DFT results

compound  space group  method  bulk modulus B [GPa]
Ba₄In₆O₁₃  Iba2, no. 45  DFT-r2SCAN  114